Computed values

Task: estimate the DFT-PBE result for InN3ScY (space group P3m1).
Answer: unit cell dimension a 3.354 Å, unit cell dimension c 8.038 Å, volumetric mass density 6.166 g/cc, average nearest-neighbor distance 2.329 Å and closest atom–atom distance 2.273 Å

Task: estimate the PBE+D3(BJ) result for substitutional Zn on the Au site in P-AuBr (1 in 16).
Answer: unit cell dimension a 4.157 Å, unit cell dimension c 12.63 Å, mean dopant-site bond length (CN = 2) 2.705 Å and volume change per atom -0.144 %